DFT results

formula, symmetry, experiment, theory, remark, result
ZrS3, P21/m, -, r2SCAN+rVV10, the highest polar mode's, νTO(Γ) 533 cm-1
FeSi2, "Cmce, No. 64", "formation enthalpy -19.4 kcal/mol (β-lebeauite, 298 K)", vdW-DF-cx, -, enthalpy of formation -0.5 eV/atom
epsilon-CoSi, -, -, LAK, -, spin moment of cobalt 0.55 μB
AgCs2SbCl6 double perovskite, -, -, HSEsol, -, calculated band-gap energy 2.0 eV